amorphous InGaZnO4 (cooled at 270 K/ps), Ga atom (bonded to 4 O at 1.80 to 1.91 Å), defect-free, quenched sample 2; HSE06 on r2SCAN geometries (remark: such values missed their lab check; a learned potential made the glass); quadrupole coupling C_Q of ⁷¹Ga: 20.8 MHz
amorphous Ga$_{2}$O$_{3}$, Ga atom (bonded to 4 O; to 5 O without the defect; 2.66 Å from the defect) at interstitial H (charge +1; as a hydroxyl; nearest metals Ga at 2.4 Å, Ga at 2.4 Å, Ga at 2.7 Å, Ga at 2.7 Å and Ga at 2.7 Å); DFT-r2SCAN (remark: such values missed their lab check; a learned potential made the glass); quadrupole coupling C_Q of ⁷¹Ga: 18.6 MHz; field-gradient asymmetry η: 0.34
In-Ga-Zn oxide (amorphous, 1:2:1 metal atomic ratio), Ga atom (bonded to 4 O; 3.92 Å from the defect) at interstitial H (charge -1; as a hydroxyl; nearest metals In at 2.5 Å, In at 2.6 Å, In at 2.6 Å, Ga at 2.9 Å and In at 3.0 Å); HSE06 on r2SCAN geometries (remark: such values missed their lab check; a learned potential made the glass; it may ionize in a larger cell; metals trap two of the electrons, and in HSE06 such forms are almost never as stable as charge +1; includes a lasting rearrangement of the glass); quadrupole coupling C_Q of ⁷¹Ga: -16.2 MHz
In-Ga-Zn oxide (amorphous, 1:3:2 metal atomic ratio), Ga atom (bonded to 4 O; 3.95 Å from the defect) at an O vacancy (charge 0; the missing O was bonded to 2 In and 1 Ga; nearest metals Ga at 1.6 Å, In at 1.7 Å, In at 2.2 Å, Zn at 2.7 Å and Ga at 2.7 Å); HSE06 on r2SCAN geometries (remark: such values missed their lab check; a learned potential made the glass); quadrupole coupling C_Q of ⁷¹Ga: 18.8 MHz